Computed values

zinc-blende ZnS in F-43m, Ag on Zn's site next to Al on Zn's site by DFT-r2SCAN => E_bind for (Ag_Zn-Al_Zn)• formed from Ag_Zn× + Al_Zn• (> 0 is attractive) 0.16 eV, E_bind for (Ag_Zn-Al_Zn)× formed from Ag_Zn′ + Al_Zn• (> 0 is attractive) 0.49 eV
quartz (SiO₂) in #154, B_Si-C_Si complex by DFT-r2SCAN (remark: the host may rearrange around B_Si–C_Si(+1)) => E_bind for (B_Si-C_Si)• formed from B_Si× + C_Si• (> 0 is attractive) 0.96 eV
h-BN in #194, B_N-v_N complex by DFT-r2SCAN (remark: B_N–v_N(-2) has rearranged away from the named sites) => E_bind for (B_N-v_N)′′ formed from B_N′ + v_N′ (> 0 is attractive) 1.01 eV
polar orthorhombic HfO₂ in #29, Sc_Hf-Ta_Hf complex by DFT-HSE06 (remark: some electrons of Sc_Hf–Ta_Hf(-5) may be the host's own; Sc_Hf–Ta_Hf(-5) may not be converged; some electrons of Ta_Hf(-4) may be the host's own) => E_bind for (Sc_Hf-Ta_Hf)′′′′′ formed from Sc_Hf′ + Ta_Hf′′′′ (> 0 is attractive) -0.50 eV
rutile SnO2 in P42/mnm, Al on Sn's site next to Al on Sn's site by DFT-r2SCAN => E_bind for (Al_Sn-Al_Sn)× formed from Al_Sn× + Al_Sn× (> 0 is attractive) -0.08 eV, E_bind for (Al_Sn-Al_Sn)′ formed from Al_Sn′ + Al_Sn× (> 0 is attractive) 0.10 eV, E_bind for (Al_Sn-Al_Sn)′′ formed from Al_Sn′ + Al_Sn′ (> 0 is attractive) -0.45 eV
cubic CaF₂, O_F-Y_Ca complex by DFT-HSE06 (remark: the host may rearrange around O_F–Y_Ca(-2); the host may rearrange around Y_Ca(-1)) => E_bind for n-type limit, EF = Ec (> 0 is attractive) 0.03 eV
sinoite (Si₂N₂O), P_Si-P_Si complex by PBE0 (remark: some electrons of P_Si–P_Si(-4) may be the host's own; P_Si–P_Si(-4) may not be converged; some electrons of P_Si(-3) may be the host's own) => E_bind for (P_Si-P_Si)′′′′ formed from P_Si′′′ + P_Si′ (> 0 is attractive) -0.29 eV
bixbyite In2O3 in Ia-3, Si on In's site next to Sn on In's site by PBE0 => E_bind for (Si_In-Sn_In)•• formed from Si_In• + Sn_In• (> 0 is attractive) -0.25 eV
Si, Zn_Si-Siᵢ complex by DFT-HSE06 (remark: Zn_Si–Si_i(0) has rearranged away from the named sites) => E_bind for n-type limit, EF = Ec (> 0 is attractive) 2.51 eV, E_bind for neutral pair from neutral constituents (> 0 is attractive) 3.90 eV
hexagonal La2O3 in P-3m1, vacancy of La next to interstitial H by DFT-HSE06 => E_bind for (v_La-Hᵢ)′′ formed from v_La′′′ + Hᵢ• (> 0 is attractive) 1.38 eV, E_bind for (v_La-Hᵢ)′′′′ formed from v_La′′′ + Hᵢ′ (> 0 is attractive) -0.17 eV
cubic Y₂O₃, Ca_Y-Hf_Y complex by DFT-HSE06 => E_bind for EF = Ev + Eg/2 (> 0 is attractive) 0.37 eV, E_bind for n-type limit, EF = Ec (> 0 is attractive) -0.05 eV, E_bind for neutral pair from neutral constituents (> 0 is attractive) 4.95 eV
CuAu-I ordered InGaAs2 in P-4m2, C on As's site next to interstitial H, an ordered alloy by DFT-HSE06 => E_bind for p-type limit, EF = Ev (> 0 is attractive) 1.48 eV, E_bind for EF = Ev + Eg/2 (> 0 is attractive) 1.48 eV, E_bind for n-type limit, EF = Ec (> 0 is attractive) 1.48 eV, E_bind for neutral pair from neutral constituents (> 0 is attractive) 2.11 eV
GaN, B_Ga-Ca_Ga complex by DFT-HSE06 => E_bind for (B_Ga-Ca_Ga)• formed from B_Ga• + Ca_Ga× (> 0 is attractive) 0.93 eV, E_bind for (B_Ga-Ca_Ga)× formed from B_Ga× + Ca_Ga× (> 0 is attractive) 0.93 eV, E_bind for (B_Ga-Ca_Ga)′ formed from B_Ga× + Ca_Ga′ (> 0 is attractive) 0.38 eV
alpha-Al2O3 in R-3c, Cl on O's site next to Mg on Al's site by DFT-r2SCAN => E_bind for (Cl_O-Mg_Al)× formed from Cl_O• + Mg_Al′ (> 0 is attractive) 0.78 eV
m-ZrO₂, F_O-Mg_Zr complex by DFT-HSE06 (remark: the host may rearrange around F_O–Mg_Zr(+1)) => E_bind for (F_O-Mg_Zr)• formed from F_O• + Mg_Zr× (> 0 is attractive) 0.47 eV
zinc-blende AlAs in F-43m, Te on As's site next to a vacancy of Al by DFT-r2SCAN (remark: v_Al can rearrange into a lower defect) => E_bind for (Te_As-v_Al)• formed from Te_As• + v_Al× (> 0 is attractive) 0.73 eV, E_bind for (Te_As-v_Al)× formed from Te_As• + v_Al′ (> 0 is attractive) 1.19 eV, E_bind for (Te_As-v_Al)′ formed from Te_As• + v_Al′′ (> 0 is attractive) 1.49 eV, E_bind for (Te_As-v_Al)′′ formed from Te_As• + v_Al′′′ (> 0 is attractive) 1.79 eV
rutile GeO₂ in #136, Si_Ge-v_O complex by DFT-r2SCAN => E_bind for (Si_Ge-v_O)•• formed from Si_Ge× + v_O•• (> 0 is attractive) 0.25 eV, E_bind for (Si_Ge-v_O)× formed from Si_Ge× + v_O× (> 0 is attractive) 0.11 eV
InGaZnO₄ in #10, Mg_Zn-W_In complex, alloy with ordered site occupancy by DFT-HSE06 => E_bind for (Mg_Zn-W_In)•• formed from Mg_Zn× + W_In•• (> 0 is attractive) 0.02 eV, E_bind for (Mg_Zn-W_In)• formed from Mg_Zn× + W_In• (> 0 is attractive) 0.01 eV
3C-SiC, Al_Si-Al_Si complex by DFT-HSE06 => E_bind for EF = Ev + Eg/2 (> 0 is attractive) -0.47 eV, E_bind for n-type limit, EF = Ec (> 0 is attractive) -0.47 eV
zinc-blende SiGe in F-43m, B on Ge's site next to B on Si's site, an ordered alloy by DFT-HSE06 (remark: B_Si(-1) can rearrange into a lower defect) => E_bind for (B_Ge-B_Si)′′ formed from B_Ge′ + B_Si′ (> 0 is attractive) -0.92 eV
CdTe, Na_Cd-P_Te complex by DFT-HSE06 (remark: the host may rearrange around Na_Cd–P_Te(0); a lower state of Na_Cd–P_Te(0) may be missing) => E_bind for neutral pair from neutral constituents (> 0 is attractive) 0.99 eV
HfZrO4 in Pc, Ta on Hf's site next to a vacancy of Zr, an ordered alloy by DFT-HSE06 (remark: the host may rearrange around Ta_Hf–v_Zr(0); Ta_Hf–v_Zr can rearrange into a lower defect; the host may rearrange around v_Zr(-1); v_Zr can rearrange into a lower defect) => E_bind for (Ta_Hf-v_Zr)× formed from Ta_Hf• + v_Zr′ (> 0 is attractive) 0.51 eV
ZnO, v_O-Hᵢ complex by DFT-r2SCAN (remark: the atom fills the vacancy) => E_bind for (v_O-Hᵢ)• formed from v_O× + Hᵢ• (> 0 is attractive) 0.83 eV
β-Ga2O3 in C2/m, Be on Ga's site next to a vacancy of O by DFT-HSE06 => E_bind for Fermi level at the host's own trapped hole's level (> 0 is attractive) 0.60 eV, E_bind for EF = Ev + Eg/2 (> 0 is attractive) 1.87 eV, E_bind for n-type limit, EF = Ec (> 0 is attractive) 0.25 eV, E_bind for neutral pair from neutral constituents (> 0 is attractive) 2.01 eV
beta-Si₃N₄, Ge_Si-Mg_Si complex by DFT-r2SCAN (remark: Ge_Si–Mg_Si(-2) is lower with its parts further apart) => E_bind for (Ge_Si-Mg_Si)′′ formed from Ge_Si× + Mg_Si′′ (> 0 is attractive) -0.10 eV
hafnon (HfSiO₄), Al_Si-N_O complex by DFT-HSE06 => E_bind for (Al_Si-N_O)••• formed from Al_Si′ + N_O•••• (> 0 is attractive) 4.05 eV, E_bind for (Al_Si-N_O)′ formed from Al_Si′ + N_O× (> 0 is attractive) -0.26 eV, E_bind for (Al_Si-N_O)′′ formed from Al_Si′ + N_O′ (> 0 is attractive) -1.03 eV
AlN, C_N-v_Al complex by DFT-r2SCAN (remark: C_N–v_Al(-4) may not be converged; C_N–v_Al can rearrange into a lower defect; v_Al can rearrange into a lower defect) => E_bind for (C_N-v_Al)′′′′ formed from C_N′ + v_Al′′′ (> 0 is attractive) -1.98 eV
2H-WSe₂, N_Se-Nb_W complex by DFT-HSE06 => E_bind for (N_Se-Nb_W)× formed from N_Se× + Nb_W′ + h⁺ (> 0 is attractive) 0.35 eV, E_bind for (N_Se-Nb_W)′ formed from N_Se× + Nb_W′ (> 0 is attractive) -0.01 eV, E_bind for (N_Se-Nb_W)′′ formed from N_Se′ + Nb_W′ (> 0 is attractive) -0.50 eV
Ge, Ga_Ge-Liᵢ complex by DFT-HSE06 => E_bind for (Ga_Ge-Liᵢ)× formed from Ga_Ge′ + Liᵢ• (> 0 is attractive) 0.38 eV
GaAs, v_Ga-Liᵢ complex by DFT-HSE06 (remark: the atom fills the vacancy; v_Ga can rearrange into a lower defect) => E_bind for (v_Ga-Liᵢ)′′ formed from v_Ga′′′ + Liᵢ• (> 0 is attractive) 2.29 eV
romarchite (SnO), v_Sn-v_Sn complex by DFT-HSE06 (remark: the host may rearrange around v_Sn–v_Sn(-2)) => E_bind for (v_Sn-v_Sn)′′ formed from v_Sn′′ + v_Sn′′ + 2 h⁺ (> 0 is attractive) 0.18 eV
anatase TiO2 in I41/amd, Mg on Ti's site next to N on O's site by DFT-HSE06 (remark: Mg_Ti–N_O(+5) has rearranged away from the named sites; Mg_Ti–N_O(+5) may not be converged; the host may rearrange around Mg_Ti(+2); the host may rearrange around N_O(+7); N_O(+7) may not be converged) => E_bind for Fermi level at the host's own trapped hole's level (> 0 is attractive) 1.13 eV